DFT results

Q: What does DFT-HSE06 give for a Si vacancy near the interface of pseudomorphic Si on Si0.75Ge0.25(001) (2.1 Å into the Si0.75Ge0.25 from interface 1, at a site bonded to 4 Si) (remark: one site in one model; this method missed its lab check)?
A: The isotropic part of the 29Si hyperfine tensor at the atom with the largest spin, charge state -1 is -355.4 MHz.

Task: estimate the DFT-HSE06 result for a Si vacancy with added H near the interface of SiO2 on Si(001) (model 3) (3.4 Å into the Si from interface 1) (remark: one site in one model; its rebonding leaves an atom further out short of a bond; this method missed its lab check).
Answer: isotropic part of the 29Si hyperfine tensor at the atom with the largest spin, charge state 0 -196.7 MHz

Q: What does DFT-HSE06 give for N vacancy near the amorphous Al2O3/amorphous Si3N4 interface (4.1 Å into the amorphous Si3N4 from interface 2, at a site bonded to 2 Si) (remark: one site in one model; its rebonding leaves an atom further out short of a bond; this method missed its lab check)?
A: The isotropic part of the 29Si hyperfine tensor at the atom with the largest spin, charge state +2 is -224.3 MHz.

Task: estimate the DFT-HSE06 result for a Ge vacancy near the SiO2/Si0.75Ge0.25(001) interface (Si0.75Ge0.25 strained to Si) (4.7 Å into the Si0.75Ge0.25 from interface 2, at a site bonded to 1 Ge + 3 Si) (remark: one site in one model; this method missed its lab check).
Answer: isotropic part of the 29Si hyperfine tensor at the atom with the largest spin, charge state +1 -276.3 MHz

Task: estimate the DFT-HSE06 result for a C vacancy with added 2 H near the interface of SiO2 on the polar faces of 4H-SiC (3.8 Å into the 4H-SiC from interface 1, the Si face, (0001), of 4H-SiC against SiO2) (remark: one site in one model; this method missed its lab check).
Answer: isotropic part of the 29Si hyperfine tensor at the atom with the largest spin, charge state +1 -168.2 MHz

Task: estimate the DFT-HSE06 result for an O vacancy near the interface of HfO2/SiO2 on the Si(110) substrate (0.8 Å into the amorphous SiO2 from interface 1, the upper (110) face of Si against SiO2, at a site bonded to 2 Si) (remark: one site in one model; this method missed its lab check).
Answer: isotropic part of the 29Si hyperfine tensor at the atom with the largest spin, charge state +1 -246.8 MHz